Simulation summary

4H-SiC (P63mc), Cl on C's site next to vanadium (V, which isn't a vacancy) on Si's site, 4H polytype, charge +1, spin 3/2, on the quasi-cubic site of C and the quasi-cubic site of Si, about Cs symmetry, nucleus: Si with 4 C at 1.88 to 1.90 Å, 5.62 Å from the atom with the most spin by HSE06 hybrid DFT (remark: the isotropic part lacks core polarization) -> eigenvalue of A(²⁹Si) closest to zero -27.6 MHz, intermediate-magnitude principal value of the ²⁹Si hyperfine tensor -27.6 MHz, largest-magnitude principal value of the ²⁹Si hyperfine tensor -29.6 MHz
diamond cubic elemental silicon (Fd-3m, no. 227), Te<sub>Si</sub>–Bi<sub>Si</sub> pair, charge 0, spin 1/2, about C3v symmetry, nucleus: Si with 3 Si at 2.33 to 2.34 Å and 1 Te at 2.58 Å, with the most spin, mean of 3 alike by HSE06 hybrid DFT (remark: probably depends on the cell's size; the isotropic part lacks core polarization) -> eigenvalue of A(²⁹Si) closest to zero -1.32 MHz, intermediate-magnitude principal value of the ²⁹Si hyperfine tensor -1.41 MHz, largest-magnitude principal value of the ²⁹Si hyperfine tensor -30.6 MHz